formula & case & functional & remark & vertical level above valence band of InAs (charge +2 to +3) [eV] & relaxation energy after the vertical transition (charge +2 to +3) [eV] & mass-weighted displacement ΔQ between the charge states (+3/+2) [amu^½ Å] \\
\hline
V_In near the HfO$_{2}$/In-terminated InAs(001) interface & 6.7 Å into the InAs from interface 2, the lower cation-terminated (001) face of InAs against HfO2, at a site bonded to 4 As & HSE06 & one site in one model; one charge is only metastable; the defect moves or rebonds away from this site; this method missed its lab check & -0.09 & 0.66 & 9.1 \\